DFT results

[OFR2] niobium ditelluride (NbTe2) [No. 194]: electronic density of states near the Fermi level (within about 0.4 eV) = 0.666 states/eV per atom